Simulation summary

Task: estimate the r2SCAN+rVV10 result for the polar o-phase of ZrO2 (Pca2₁) ((111) film, biaxial in-plane strain of +2%) (remark: not checked against measurements).
Answer: average clamped static dielectric constant 27.7, clamped out-of-plane dielectric constant of the film (static) 26.5, average ion-clamped dielectric constant ε∞ 5.05, ε11^S (static, a = long axis) 22.4, clamped static relative permittivity along b 30.0 and low-frequency dielectric constant along [001], the polar axis, at constant strain 30.6

Q: What does r2SCAN+rVV10 give for free-standing monolayer WSe2 (2H) under 2% biaxial compression?
A: The calculated band gap, Eg is 1.77 eV.

Q: What does ωB97M-V/SMD//B3LYP-D4 give for Si–O bond cleavage in SiH(OSiH3)2–OSiH3 (HSQ cluster model) by H2O in aqueous solution (3 additional explicit water molecules, pure water, associative mechanism) (remark: this method missed its lab check)?
A: The electronic energy of the post-reaction complex with respect to the separated reactants is -22.3 kJ mol⁻¹.

Task: estimate the DFT (r2SCAN) result for a substitutional Hf impurity in fcc silver (remark: the same calculation in PBEsol missed its lab check).
Answer: V_rel 3.1 Å^3, slope of the defect formation energy versus biaxial strain in the (111) plane (tensile positive) -22 meV/% and strain derivative of the defect formation energy under uniaxial tension along [100] -3 meV/%

Q: What does HSE06 on r2SCAN geometries give for an O atom (bonded to 3 Zn; 3.20 Å from the defect) at an O vacancy holding one H (charge -1; as H on metal; the missing O was bonded to 2 Ga and 2 Zn; nearest metals Ga at 1.5 Å, Ga at 1.6 Å, Zn at 1.9 Å, Zn at 2.4 Å and Zn at 2.9 Å) in amorphous oxide of Ga and Zn in the atomic ratio 1:1 (remark: such values missed their lab check; a learned potential made the glass; metals trap two of the electrons, and in HSE06 such forms are almost never as stable as charge +1)?
A: The ¹⁷O quadrupolar coupling constant C_Q is 4.49 MHz.

Q: What does PBE0-D3(BJ)//ωB97X-D3(BJ) give for the gas-phase dissociative ionization e⁻ + Mn(MeCp)(CO)3 → Mn(CO)3⁺ + MeCp + 2 e⁻ (remark: the double hybrid and the other functionals disagree)?
A: The Eth (thermochemical, 0 K) is 11.08 eV.

Task: estimate the ωB97M-V//ωB97X-D3(BJ) result for the gas-phase DEA reaction InBr2I + e⁻ → InBrI + Br⁻ (remark: not checked against measurements).
Answer: Eth (thermochemical, 0 K) -0.15 eV

Q: What does r2SCAN with HSE06 band edges give for As on F's site in CaF2 (Fm-3m) (remark: the host's gap may be too narrow)?
A: The E(+2/+1) - E_VBM is 5.07 eV, the E_CBM - E(+2/+1) is 4.38 eV, the E(+1/0) - E_VBM is 5.48 eV, the E_CBM - E(+1/0) is 3.96 eV, the E(0/−1) - E_VBM is 5.98 eV and the E_CBM - E(0/−1) is 3.47 eV.